We ran r2SCAN + T-matrix and Boltzmann transport on Pd on Al's site in α-Al2O3 (R-3c) (charge +1, no free-carrier scattering, 1e20 defects/cm³) (remark: this method missed its lab check on dopants that give free carriers; the defect's scattering is probably a little low) and found that its average inverse relaxation time for phonon-defect scattering at 2 THz (force-constant change ΔK only) is 0.20 ns⁻¹, its average inverse relaxation time for phonon-defect scattering at 3 THz (force-constant change ΔK only) is 1.1 ns⁻¹, its average inverse relaxation time for phonon-defect scattering at 4 THz (force-constant change ΔK only) is 3.4 ns⁻¹, its average inverse relaxation time for phonon-defect scattering at 6 THz (force-constant change ΔK only) is 16 ns⁻¹, its average inverse relaxation time for phonon-defect scattering at 8 THz (force-constant change ΔK only) is 34 ns⁻¹ and its average inverse relaxation time for phonon-defect scattering at 12 THz (force-constant change ΔK only) is 87 ns⁻¹.
We ran RPBE//rev-vdW-DF2 on Ti(N(CH3)2)4* dissociation to Ti(N(CH3)2)3* + N(CH3)2* on the Al termination of Al3Ti(110) (remark: this method puts whole depositions too far uphill) and found that its reaction energy with each species adsorbed separately is -1.47 eV.
When the aqueous equilibrium [GeF4(OH)(H2O)]⁻ ⇌ [GeF4(OH)2]²⁻ + H⁺ is calculated with DLPNO-CCSD(T)/CBS//B3LYP-D4 plus ωB97M-V/SMD solvation with no outer waters and a literature proton hydration energy (remark: the same calculation in ωB97M-V/SMD missed its lab check; the method's mean absolute error on like measurements is 4.4 log units), the acid ionization constant (pK_a) at 25 °C is 8.7.
When a C atom (bonded to O and Ru; one of 3 alike) of intact adsorbed tricarbonyl(1,3-cyclohexadiene)ruthenium on hydroxylated monoclinic HfO2(-111), with 2.3 terminal OH and 2.3 bridging OH per nm² (coverage 0.76 per nm²) is calculated with PBEsol ΔSCF on r2SCAN+rVV10 geometries (remark: its lab check passed, but had no case like this; less sure, as electrons probably drifted into a level that the hole pulls down), the C 1s core-level binding energy (CLBE, from the surface's pre-adsorption vacuum level, aligned to one measured peak) is 292.74 eV.
We ran PBE0-D3(BJ) on r2SCAN+rVV10 geometries on the reaction Si-CH3 + H2S → Si-SH + CH4 of one molecule with one Si-CH3 bond in Si36N22C28H54 model of a-SiCN:H at 39 at% H (one typical bond, r = 1.86 Å, θ(Si–C–X) = 110°/111°/112°, nearest neighbors of attacked Si: 2 N and 2 C, of leaving C: 3 H and 1 Si) (remark: barely checked against measurements; the glass is a bond-switching model; probably about 0.2 eV too low, to judge by coupled cluster on molecules) and found that its barrier height ΔE‡ relative to the infinitely separated molecule and glass is 1.91 eV and its ETS − E(lowest state of the molecule beside the bond) is 2.23 eV.
When the reaction RuCp2* → Ru(cyclo[CCHCHCHCH])(Cp)* + H* on Ru(0001) precovered with 1.3 (Cp) per nm² (surface cell area 1.59 nm²) is calculated with harmonic transition-state theory on rev-vdW-DF2 (remark: this method missed its lab check on clean surfaces' barriers; may be too fast, as any rise to the separated fragments isn't counted), the log10 of the forward rate constant in s⁻¹ at 200 °C is 13.0, the log10 of the forward rate constant in s⁻¹ at 300 °C is 13.1 and the log10 of the forward rate constant in s⁻¹ at 400 °C is 13.1.
We ran ωB97X-D3(BJ) on gaseous RhH3 (name: rhodium trihydride) and found that its harmonic wavenumber of normal mode 1 of 6 in order of increasing frequency is 744 cm⁻¹, its harmonic wavenumber of normal mode 2 of 6 in order of increasing frequency is 744 cm⁻¹, its harmonic wavenumber of normal mode 3 of 6 in order of increasing frequency is 781 cm⁻¹, its harmonic wavenumber of normal mode 4 of 6 in order of increasing frequency is 2283 cm⁻¹, its harmonic wavenumber of normal mode 5 of 6 in order of increasing frequency is 2283 cm⁻¹ and its harmonic wavenumber of normal mode 6 of 6 in order of increasing frequency is 2367 cm⁻¹.
When the reaction iPr-amd* + HI* → HiPr-amd* + I* on Cu(111) (HiPr-amd: N,N'-diisopropylacetamidine, iPr-amd: N,N'-diisopropylacetamidinate) is calculated with rev-vdW-DF2 (remark: this method missed its lab check; probably too high; no saddle, as the path falls straight to the products; the top lies below the separated reactants or products), the maximum energy along the proposed reaction path, relative to the separately adsorbed reactants is -0.01 eV.
We ran r2SCAN meta-GGA on an O atom (bonded to 3 In; 2.51 Å from the defect) at an O vacancy (charge +2; the missing O was bonded to 4 In; nearest metals In at 2.3 Å, In at 2.3 Å, In at 2.6 Å, In at 2.6 Å and In at 3.3 Å) in a-InGaZnO (In:Ga:Zn = 4:2:3) (remark: such values missed their lab check; a learned potential made the glass) and found that its C_Q(¹⁷O) is 6.28 MHz and its quadrupolar asymmetry is 0.20.
We ran B2GP-PLYP-D3(BJ)//ωB97X-D3(BJ) on the gas-phase dissociative electron attachment e⁻ + Si(nPr)F2 → SiF2 + nPr⁻ (remark: not checked against measurements) and found that its thermochemical threshold at 0 K is 1.78 eV.
When randomly placed V vacancies in VSi2 (vanadium silicide) (P6222) (V-site fraction 37%, overall site fraction 12.2/100) is calculated with GGA-PBEsol, the density is 4.03 g/cm^3 and the relative volume difference from the pristine crystal with the same number of sites (uncertain by 0.5 percentage points or more) is -2.3 %.
When N on O's site in amorphous InGaZnO4 of low density (4.75 g/cm³) (at an O site originally bonded to Ga at 1.82 Å, In at 2.07 Å, In at 2.17 Å) is calculated with HSE06 (relaxed in HSE06) (remark: a learned potential made the glass; not checked against measurements, and a related check on crystals missed; one site in one model), the effective Hubbard correlation energy U of the defect is 1.24 eV.
When substitutional hydrogen on an oxygen site, H_O, in amorphous indium gallium zinc oxide (In:Ga:Zn = 1:2:1) (defect charge 0, Ga–H bond of 1.58 Å, H to nearest O 2.45 Å) is calculated with r2SCAN meta-GGA (remark: a learned potential made the glass), the Bader charge of H is -0.42 e.
When H_i in a-Ga-Zn-O (Ga:Zn = 5:1) (realization no. 7 of the 174-atom cell) is calculated with r2SCAN + transition-state theory (remark: a learned potential made the glass; the activation energy is too high, to judge by measurements), the log10 D_eff [cm²/s] (T = 100 °C, EF = CBM, trapping at q = -1) is -16.5, the log10 D_eff [cm²/s] (T = 200 °C, EF = CBM, trapping at q = -1) is -13.3, the log10 D_eff [cm²/s] (T = 300 °C, EF = CBM, trapping at q = -1) is -11.2 and the log10 D_eff [cm²/s] (T = 400 °C, EF = CBM, trapping at q = -1) is -9.8.
We ran r2SCAN+rVV10 on a (001)-oriented SrMoO3/P4mm-BaTiO3/SrMoO3 heterostructure with MoO2-terminated electrodes under short-circuit boundary conditions (17 cation planes thick, ending in BaO, cubic perovskite SrMoO3 strained to fit the film, abrupt single-domain model, at the interface that the polarization points toward) (remark: not checked against measurements) and found that its distance between the film's outermost cation plane and the first electrode plane is 2.09 Å, its interface-plane rumpling on the electrode side is 0.03 Å, its electrode Bader charge (half nearest the interface) is -0.82 e/nm², its avg. Bader charge, outermost film O is -1.25 e and its maximum protrusion of film oxygen beyond the film's outermost cations is 0.01 Å.
We ran r2SCAN+rVV10 on a shorted capacitor of wurtzite Al0.67Sc0.33N (0001) between Mo(110) electrodes (8 cation planes thick, ordered alloy with zigzag chains of the rarer cation, bcc Mo strained to fit the film, abrupt single-domain model, with 2/3 N added for each outermost cation at its top interface, polarized away from the top interface) (remark: not checked against measurements; an electrode reconstructed) and found that its out-of-plane electric field E_film (negative if opposed to the polarization P) is -2.4 MV/cm.
When Cu(i)–B(Si) in quartz (O2Si) (P3221) (charge -1, spin 1/2, about C2 symmetry, nucleus: Cu with 2 O at 2.07 Å and 1 Si at 2.34 Å, part of the defect and with the most spin) is calculated with HSE06 hybrid DFT (remark: transition-metal guests' couplings missed their lab check; this charge is never the stable one; much of the isotropic part may be the PAW potential's error; the orbital term is left out, and may be large), the smallest-magnitude principal value of the ⁶³Cu hyperfine tensor is 3173 MHz, the principal copper-63 hyperfine component of intermediate magnitude is 3185 MHz, the principal value of A(⁶³Cu) with the largest magnitude is 3285 MHz and the core-shell contribution to the ⁶³Cu isotropic HFCC is 24.4 MHz.
We ran HSE06 on r2SCAN geometries on an In atom (bonded to 6 O; 2.52 Å from the defect) at interstitial H (charge -1; as a hydroxyl; nearest metals In at 2.5 Å, In at 2.6 Å, In at 2.6 Å, In at 2.7 Å and Zn at 3.4 Å) in a-InGaZnO (In:Ga:Zn = 5:1:3) (remark: such values missed their lab check, which had only other elements; a learned potential made the glass; it may ionize in a larger cell; metals trap two of the electrons, and in HSE06 such forms are almost never as stable as charge +1; includes a lasting rearrangement of the glass) and found that its ¹¹⁵In quadrupolar coupling constant C_Q is 104 MHz.
We ran r2SCAN meta-GGA on an O atom (bonded to 1 In and 3 Zn; 2.60 Å from the defect) at an O vacancy holding one H (charge +1; as H on metal; the missing O was bonded to 1 In and 3 Zn; nearest metals Zn at 1.8 Å, In at 2.1 Å, Zn at 2.4 Å, Zn at 2.4 Å and In at 3.6 Å) in a-InGaZnO (In:Ga:Zn = 5:1:6) (remark: not checked against measurements; a learned potential made the glass; without the cell's charged background, about 0.2 eV higher per unit of positive charge; with the core hole its sign may differ) and found that its initial-state contribution to the O 1s binding energy shift from the average over O atoms in the defect-free film is 0.23 eV and its initial-state oxygen 1s core-electron binding energy minus that of the same atom without the defect is 0.28 eV.
We ran r2SCAN + transition-state theory with a kT/h prefactor on the •Si≡Si_2O defect in the near-interface region of HfO2/SiO2 on (001)-oriented Si (structural model 2) (0.5 Å into the Si from interface 1, the upper (001) face of Si against SiO2, total charge +1, reaction: Si-H + H on an anion → bare Si + H2) (remark: one path at one site in one model; the same calculation in HSE06 missed its lab check) and found that its log10(k_reverse [s⁻¹]) at 125 °C, incl. ZPE is 2.9 and its log10(k_reverse [s⁻¹]) at 400 °C, incl. ZPE is 7.2.
We ran CCSD(T)//PBE0-D3(BJ) on the gas-phase reaction Rh(C2H4)2(acac) → Rh(C2H4)2 + acac (acac: acetylacetonate) (remark: not checked against measurements) and found that its heat of reaction, ΔH, at 298 K is 381.3 kJ mol⁻¹.
When the reaction Si-Si + NH3 → Si-NH2 + H-Si of one molecule with one Si-Si bond in hydrogenated amorphous silicon, with 10% H (modelled as H12Si108) (at one 2.48 Å bond picked for a low transition state, with the attacked Si bonded to 1 H and 3 Si, and the leaving Si to 4 Si at angles of 101°, 118° and 126° to the bond) is calculated with PBE0-D3(BJ) on r2SCAN+rVV10 geometries (remark: barely checked against measurements; a learned potential made the glass; some cells of the glass have a lower form; probably about 0.2 eV too low, to judge by coupled cluster on molecules; the highest of 2 saddles), the barrier height ΔE‡ relative to the infinitely separated molecule and glass is 0.23 eV.
We ran transition-state theory on HSE06-D3(BJ)//r2SCAN+rVV10 on acetic acid adsorbed on amorphous TiO2 with 4.1 OH/nm² (10 Pa gas pressure, 1.46 nm² cell) (remark: not checked against measurements; one patch of a glass that a learned potential made) and found that its log₁₀ of the equilibrium fractional surface coverage of the undissociated molecule at 250 °C, reactions excluded is -1.8.
We ran ωB97M-V//ωB97X-D3(BJ) on the gas-phase dissociation PCl2(NHMe)⁻ (in loosely held pieces) → PCl2⁻ + NHMe (remark: not checked against measurements) and found that its dissociation energy (T = 0 K) is 2.70 eV.
When gaseous P(vinyl) (name: vinylphosphorus) is calculated with binary-encounter-Bethe (BEB) theory on Hartree-Fock orbitals with an ωB97M-V threshold (remark: not checked against measurements), the σ_ion (total, electron impact, 10 eV) is 0.116 Å², the σ_ion (total, electron impact, 12 eV) is 0.762 Å², the σ_ion (total, electron impact, 15 eV) is 1.97 Å², the σ_ion (total, electron impact, 20 eV) is 3.82 Å², the σ_ion (total, electron impact, 30 eV) is 6.42 Å² and the σ_ion (total, electron impact, 50 eV) is 8.29 Å².
We ran r2SCAN+rVV10 on the etch step (*N)2(*NH)SiF + H2O(g) → (*N)2SiF(OH)···*NH2 (H2O adding across the Si-N back bond (to *NH); biaxially strained by -2%) on β-Si3N4(0001) surface with 6.0 NH2 groups and 6.0 NH groups per nm² (1.44 nm² surface cell) and found that its calculated thin-slab bandgap (before the etch step, surface states included) is 3.79 eV, its calculated transition-state bandgap of the thin slab with surface states is 3.81 eV and its calculated thin-slab band gap including surface states with the products adsorbed is 3.69 eV.
When ZrNi2Si2 (zirconium nickel silicide) (I4/mmm) (r2SCAN-optimized geometry) is calculated with r2SCAN with spin–orbit coupling + Boltzmann transport with a constant mean free path (remark: not checked against measurements), the Δρ⊥/ρ0 (orbital, averaged over three axes, Bλ = 100 T·nm) is 0.69 %, the Δρ⊥/ρ0 (orbital, averaged over three axes, Bλ = 1000 T·nm) is 24 %, the three-axis-averaged longitudinal orbital magnetoresistance at Bλ = 100 T·nm is 0.32 % and the three-axis-averaged longitudinal orbital magnetoresistance at Bλ = 1000 T·nm is 16 %.
We ran ωB97X-D3(BJ) on gaseous CuCp(OH)⁺ (triplet, cation of: (cyclopentadienyl)(hydroxo)copper) and found that its distance from the Cu centre to the nearest ligand C atom is 2.215 Å, its largest Cu–C separation between centre and ligand is 2.252 Å, its copper–oxygen distance is 1.740 Å and its Cp–Cu–O bond angle is 177 degrees.
We ran ωB97X-D3(BJ) on gaseous TaCl4(OAc) (name: (acetato)tetrachlorotantalum) and found that its maximum bond angle θ(Cl-Ta-O) is 156 degrees and its O–Ta–O interatomic angle is 60 degrees.
When the gas-phase reaction SiH3(dmp) → SiH3 + dmp (dmp: 3-dimethylaminopropyl) is calculated with a collision-limit estimate on r2SCAN-D4//PBE0-D3(BJ) (remark: not checked against measurements), the upper bound on log10(k∞/s⁻¹) at 200 °C is -16.2, the upper bound on log10(k∞/s⁻¹) at 300 °C is -9.9 and the upper bound on log10(k∞/s⁻¹) at 400 °C is -5.5.
We ran BEEF-vdW on rescaled rev-vdW-DF2 geometries on the Sn_Si defect in the topmost plane of the Si-terminated (011) surface of IrSi (lattice constants ordered b < a < c) (remark: the same calculation in rev-vdW-DF2 missed its lab check on pure metals) and found that its E_sub (Sn replacing Si, solid α-Sn and solid Si references) is 0.20 eV.
When the aqueous cleavage of the B-O bond of B(OH)2-OSi(OH)3 (a cluster model of borosilicate glass) by water (helped by ethylenediamine) (1 M etchant, 3 more waters treated explicitly, associative channel) is calculated with r2SCAN-D4/SMD//B3LYP-D4 (remark: this method missed its lab check), the Gibbs energy change ΔG for forming the prereaction complex from the separated reactants at 25 °C is -14.9 kJ mol⁻¹, the Gibbs free energy of the first transition state (B-O bond formation) relative to the separated reactants at 25 °C is 22.0 kJ mol⁻¹, the Gibbs energy change from the separated reactants to the first intermediate (adduct) at 25 °C is 16.7 kJ mol⁻¹, the Gibbs free energy of the second intermediate (adduct) relative to the separated reactants at 25 °C is -22.8 kJ mol⁻¹, the Gibbs energy ΔG of the B–O bond-breaking transition state TS3 at 25 °C referenced to infinitely separated reactants is 19.1 kJ mol⁻¹ and the Gibbs free energy of the product complex relative to the separated reactants at 25 °C is -18.9 kJ mol⁻¹.